First-principles data

Q: What does ωB97M-V/SMD//B3LYP-D4 give for the third intermediate in the aqueous cleavage of the Si-N bond of Si(NHSiH3)(NH2)2-NHSiH3 (a cluster model of silicon nitride) by HF with HCl (3 further explicit waters, etchant at 1 mol/L, its parts already together, associative path; at this point: adduct)?
A: The Si–N(leaving group) Wiberg bond index is 0.43, the partial charge on the central Si from IAO population analysis is 1.77 e and the leaving-nitrogen IAO charge is -0.92 e.